Calculated properties

Compound  Symmetry  Case  Theory  Electron affinity (EA) [eV]
Mg2CuInS4  I-42m  (100) surface, 14.0 Å film  r²SCAN  3.7